Compound & System & Method & Remark & Result \\
\hline
β-Si3N4(0001) with 6.0 NH2 and 6.0 NH per nm² & surface N atom (bonded to 2 H and Si, and to Zn of the adsorbate; donating an H bond to N; level with the adsorbate-free surface's top heavy atom) beside the adsorbed product of the step N-H* + ZnEt2 → N-ZnEt* + C2H6, coverage 0.67 per nm² & HSE06 ΔSCF on r²SCAN+rVV10 geometries & its lab check passed, but had no case like this; the product may have lower forms & N 1s BE (vs. E_vac of the adsorbate-free surface, one-point calibration to experiment) 402.55 eV; N 1s CLS relative to the substrate component 2.11 eV \\
a-SiO2 (4.1 OH/nm²) & N atom (in C8H25N4Sn; bonded to 2 C and Sn; accepting an H bond from O) of reacted Sn(NMe2)4 (turned into C8H25N4Sn (with H from the slab, on O)), θ = 0.69 nm⁻² & HSE06 ΔSCF on r²SCAN+rVV10 geometries & its lab check passed, but had no case like this; one small patch, and a learned potential made the glass; the surface is metastable, as it has a lower form; other products may be lower & N 1s BE (vs. E_vac of the adsorbate-free surface, one-point calibration to experiment) 404.46 eV \\